Compound & Symmetry & Case & Method & Remark & Result \\
\hline
L10 VIr & P4/mmm & As substituting for Ir, 1 in 16 & r2SCAN+SOC & - & substitutional energy 0.48 eV \\
Al2Ru3B2 & Cmmm & substitutional gallium impurity at the aluminum site, 1/10 substitution & r2SCAN meta-GGA & - & substitutional energy 0.94 eV \\
In2AgSc3 & P-3m1 & (10-10) slab, film thickness 12.8 Å & HSE06 hybrid DFT & - & calculated band-gap energy 0.00 eV \\
Ru2ScKO6 & Imm2 & (100) slab, film thickness 11.3 Å & BEEF-vdW & - & density of electronic states g(E) within roughly 0.2 eV on either side of the Fermi level 0.516 states/eV per atom; spin polarization P close to the Fermi level -5.36 %; highest spin magnetic moment among all atomic sites 1.316 μB \\
ordered In0.25Ga0.75Te0.5S0.5 & Pm & - & rev-vdW-DF2 & doubtful: the gap is so narrow that the bands may be inverted & electron band mass 0.28 mₑ \\
In2Ga3P5 & I-4m2 & (100) surface, 4.0 Å film & optB88-vdW & doubtful: it includes the strain energy of another functional's geometry & E_surf 0.69 J/m2 \\
PdZrSi & Pnma & substitutional hafnium impurity at the zirconium site, 1/8 substitution & PET-OMat-S+D3(BJ) (machine-learned potential) & - & substitutional energy 0.21 eV \\
SnHf2SSe5 & Cm & - & r2SCAN+rVV10+SOC & - & calculated direct gap E_g,dir 0.717 eV \\